Calculated properties

| Compound | Space group | System | Theory | Remark | Highest long-lived on-site d-electron moment in the paramagnetic (PM) phase [μB] | Largest unscreened (instantaneous) d-shell local moment [μB] |
|---|---|---|---|---|---|---|
| tetragonal CrSn2Te2F2 | No. 115 | +1.5% biaxial strain in the (001) plane | PBEsol+DMFT | not the ground state | 4.390 | 4.474 |